First-principles data

| formula | symmetry | method | remark | bulk over shear modulus | longitudinal sound speed [km/s] | transverse sound speed [km/s] | mean sound speed [km/s] | Debye temperature [K] | minimum lattice thermal conductivity [W/(m K)] |
|---|---|---|---|---|---|---|---|---|---|
| RhY₃Se₂ | Immm | r2SCAN | metallic, and in good metals electrons carry most of the heat | 1.97 | 4.60 | 2.53 | 2.82 | 290 | 0.64 |
| BaCaN | R3m | r2SCAN+rVV10 | metallic, and in good metals electrons carry most of the heat | 2.66 | 3.42 | 1.71 | 1.92 | 187 | 0.41 |